Calculated properties

| Crystal | Symmetry | Method | Result |
|---|---|---|---|
| ordered Cd₀.₅Zn₀.₅Se | R3m, rhombohedral | r²SCAN+rVV10 | modulus of rigidity 20.0 GPa; modulus of elasticity in tension 53.9 GPa; Poisson ratio (ν) 0.35; D_calc 5.51 g/cm³; B 58.9 GPa; universal anisotropy 1.0 |
| TiFeCsSe₃ | P2₁/m, monoclinic | r²SCAN+rVV10 | N(EF) 0.27 per eV per atom |
| AlZr₆S₂ | Pnnm, orthorhombic | r²SCAN | N(EF) 0.55 per eV per atom |
| SrPd3As2 | C2/m | r²SCAN | ρλ along the worst axis 41.1 ×10⁻¹⁶ Ω m² |
| CaMg₂P₂O₈ | P3̄, trigonal | r²SCAN | conduction-band density-of-states effective mass 0.51 mₑ; effective density of states for electrons at T = 300 K 9.2e+18 per cm³; energy of the next conduction band above the lowest one 2.21 eV; effective mass (holes) 8.1 mₑ; hole density-of-states effective mass 15 mₑ; effective valence band density of states (300 K) 1.5e+21 per cm³ |
| AlWRu₂ | Fm3̄m, cubic | r²SCAN | imaginary dielectric function ε2 (interband only) at 3 eV 39; imaginary dielectric function ε2 (interband only) at 5 eV 11 |
| HgSb₂S₄ | C2/m, monoclinic | r²SCAN+rVV10 | electron occupation of the 5d subshell per mercury atom 9.9; occupied Hg 5d band center relative to the valence band maximum -6.69 eV; electron occupation of the 5s subshell per antimony atom 1.9; occupied Sb 5s band center relative to the valence band maximum -7.92 eV; electron occupation of the 5p subshell per antimony atom 2.3; electron occupation of the 3p subshell per sulfur atom 4.7 |
| CuLa₂Ge₃ | Fmmm, orthorhombic | r²SCAN | volume per atom 22.6 Å3/atom |
| Pd₄Ba₂Ge₃As | P4̄m2, tetragonal | r²SCAN | K0 79 GPa |
| CoY₂Ge₆ | Amm2, orthorhombic | r²SCAN | average Bader volume per Y atom 15.4 Å3; average Bader volume per Co atom 14.2 Å3; average Bader volume per Ge atom 21.2 Å3 |
| Ga₇BN₈ | Cm, monoclinic | r²SCAN | m*h,b 1.5 mₑ; hole effective mass at 3° from the c* axis 1.6 mₑ; effective hole mass along a direction 3° from the a axis 2.2 mₑ |
| Al₂Cu₄Ca | I4/mmm, tetragonal | r²SCAN | plasma frequency ωp 5.67 eV; RMS Fermi velocity 7.82 ×10⁵ m/s; bulk resistivity × electron mean free path 12.3 ×10⁻¹⁶ Ω m²; lowest free-carrier plasma energy 4.99 eV; maximum plasma energy ħω_p 5.99 eV; ρλ product along the best axis 11.0 ×10⁻¹⁶ Ω m² |
| AlHfRu₂ | Fm3̄m, cubic | r²SCAN | Fermi-level DOS projected onto Ru 4d orbitals (per eV per Ru atom) 1.03; Fermi-level DOS projected onto Hf 5d orbitals (per eV per Hf atom) 0.56; Fermi-level DOS projected onto Al 3p orbitals (per eV per Al atom) 0.42 |
| Y4Pd3Ga | Pmm2 | r²SCAN | imaginary dielectric function ε2 (interband only) at 3 eV 7.8; imaginary dielectric function ε2 (interband only) at 5 eV 6.8 |
| Au4Sb | Imma | r²SCAN | real part ε1 of the complex permittivity for 633 nm light -8.7; Im(ε) at 633 nm 23 |
| Ga₄Pr₉ | I4/m, tetragonal | r²SCAN | average Bader volume per Pr atom 28.2 Å3; average Bader volume per Ga atom 33.7 Å3 |